First-principles data

the SiF3-Si(SiH3)2GeH3 + HF reaction in water (Si-Si cleavage, SiGe cluster model) (3 further explicit waters, etchant at 1 mol/L, associative path) was studied in ωB97M-V/SMD//B3LYP-D4 (remark: this method missed its lab check), where its E_elec(PC) rel. to isolated reactants equals -155.9 kJ mol⁻¹.
Within r2SCAN+rVV10, a W atom (in Cl5W; bonded to 5 Cl, and to O of the surface) of reacted WCl6 (split into Cl5OW (with O from the slab, on Al) and Cl (on Al)) on clean α-Al2O3(0001) surface (coverage 0.73 per nm²) (remark: other products may be lower) is found to have a shortest W-Cl bond distance of 2.23 Å, a maximum W–Cl bond length of 2.87 Å, a W(adsorbate)-O(surface) bond distance of 1.67 Å and a perpendicular height above the outermost heavy atom of the adsorbate-free substrate of 3.8 Å.
Within r2SCAN+rVV10//rev-vdW-DF2, the reaction MoI* + H* → Mo* + HI* on Mo/Si-terminated tetragonal MoSi2(110) (remark: this method puts whole depositions too far uphill) is found to have a reaction energy for separately adsorbed reactants and products of 1.94 eV.
An In atom (bonded to 5 O; 3.59 Å from the defect) at an O vacancy (charge 0; the missing O was bonded to 2 In and 2 Ga; nearest metals In at 1.9 Å, Ga at 1.9 Å, Ga at 2.4 Å, In at 2.4 Å and In at 3.6 Å) in amorphous phase of In-Ga-Zn-O with 2:3:1 cation stoichiometry was studied in LAK on r2SCAN geometries (remark: such values missed their lab check, which had only other elements; a learned potential made the glass), where its C_Q(¹¹⁵In) equals 285 MHz.